First-principles data

According to HSE06//r2SCAN+rVV10, a single Mo adatom on monolayer h-BN under 1.5% of biaxial tension (remark: the same calculation in r2SCAN+rVV10 missed its lab check on barriers; a barrier under about 0.01 eV isn't resolved) has a minimum activation energy for surface diffusion by hopping of 0.004 eV. At the r2SCAN+rVV10 level, a single Ru adatom on one layer of pseudomorphic Zn on Cu(100) (remark: not checked against measurements; a lower site may have been missed; the adatom is metastable, as it's lower once it enters or rearranges the surface; the adatom is partly embedded, or the surface buckles under it; functionals disagree on its spin; the added element's arrangement is assumed) shows a minimum activation energy for surface diffusion by hopping of 0.631 eV. According to RPBE, a single Co adatom on two layers of pseudomorphic Rh on Ru(0001) (remark: not checked against measurements; the added element's arrangement is assumed) has a minimum activation energy for surface diffusion by hopping of 0.224 eV. At the DFT (PBEsol) level, a lone Pt atom adsorbed on Cl-covered Si(100)-2×1 (two Cl per dimer, one on each Si atom) (remark: the same calculation in r2SCAN+rVV10 missed its lab check on barriers; the adatom is metastable, as it's lower once it enters or rearranges the surface; it may sink or react before it hops) shows a minimum activation energy for surface diffusion by hopping of 0.975 eV and a second-lowest directional hopping barrier for surface diffusion of 0.975 eV.